Calculated properties

[ωB97M-V/SMD//B3LYP-D4] aqueous cleavage of the Si-O bond of Si(OSi(OH)3)2(OH)-OSi(OH)3 (a cluster model of SiO2) by OH⁻, 3 further explicit waters, etchant at 1 mol/L, associative path (remark: this method missed its lab check): E_el(reactant complex) − E_el(separated reactants) = -130.4 kJ/mol, electronic energy of the first transition state (Si-O bond formation) relative to the separated reactants = -80.9 kJ/mol, ΔE_el (separated reactants → INT1 adduct) = -82.5 kJ/mol, ΔE(TS2, H transfer) relative to separated reactants = -81.9 kJ/mol, electronic energy of the adduct intermediate IM2 with respect to the separated reactants = -103.3 kJ/mol, ΔE_el of the Si–O bond-breaking transition state TS3 vs. separated reactants = -75.8 kJ/mol
[ωB97M-V/SMD//B3LYP-D4] silicon nitride Si-N hydrolysis (aqueous, H2PO4⁻-assisted, cluster model Si(NHSiH3)3-NH2), 3 further explicit waters, etchant at 1 mol/L, associative path (remark: this method missed its lab check): E_el(reactant complex) − E_el(separated reactants) = -44.8 kJ/mol, electronic energy of TS1 (Si–O bond formation and H transfer) relative to the separated reactants = -20.6 kJ/mol, electronic energy change on forming the intermediate adduct from the isolated reactants = -68.2 kJ/mol, ΔE(TS2, Si–N cleavage) relative to separated reactants = -60.1 kJ/mol, relative electronic energy of the product complex (separated reactants set to zero) = -110.0 kJ/mol
[ωB97M-V/SMD//B3LYP-D4] Si–O bond-breaking reaction in aqueous OH⁻ etching of SiGe oxide, modeled by the Si(OH)3-OGe(OH)3 cluster, 3 further explicit waters, etchant at 1 mol/L, associative path (remark: this method missed its lab check): E_el(reactant complex) − E_el(separated reactants) = -112.5 kJ/mol, electronic energy of TS1 (Si–O bond formation and H transfer) relative to the separated reactants = -68.0 kJ/mol, electronic energy change on forming the intermediate adduct from the isolated reactants = -103.4 kJ/mol, ΔE(TS2, Si–O cleavage) relative to separated reactants = -71.3 kJ/mol, relative electronic energy of the product complex (separated reactants set to zero) = -105.7 kJ/mol
[ωB97M-V/SMD//B3LYP-D4] aqueous cleavage of the Si-Si bond of SiF-Si at a corner of a ten-atom cage cut from silicon and capped with H, as on a (111) face (a cluster model of silicon) by HF, 3 further explicit waters, etchant at 1 mol/L, associative path (remark: this method missed its lab check): E_el(reactant complex) − E_el(separated reactants) = -20.7 kJ/mol, electronic energy ΔE of transition state 1 (2 hydrogen transfers and Si–F bond formation) referenced to the free reactants = 1.8 kJ/mol, ΔE_el (separated reactants → INT1 adduct) = -9.8 kJ/mol, ΔE_elec of INT2 (bond broken, new group on the center) vs. separated reactants = 38.4 kJ/mol, ΔE(TS3, H transfer) relative to isolated reactants = 46.3 kJ/mol, relative electronic energy of the product complex (separated reactants set to zero) = -96.5 kJ/mol